Calculated properties

formula & symmetry & case & method & remark & result \\
\hline
NiCuTe & F-43m & - & PBEsol+DMFT & - & largest lasting moment of a d shell in the paramagnet 0.067 μB; largest instantaneous moment of a d shell 0.928 μB; mass enhancement of the quasiparticles 1.208 \\
trigonal Zr2WN3 & P-3m1, #164 & - & PET-OMat-S (machine-learned potential) & - & bulk modulus 274 GPa \\
tetragonal SrCo2Ge2 & I4/mmm, #139 & - & DFT-PBEsol & without LO-TO splitting & top optical phonon 299 cm⁻¹ \\
monoclinic Cu2Ga2SeTe3 & C2, #5 & biaxially strained by -1.2% in the (001) plane & DD-r2SCANH & - & calculated band gap 1.2 eV \\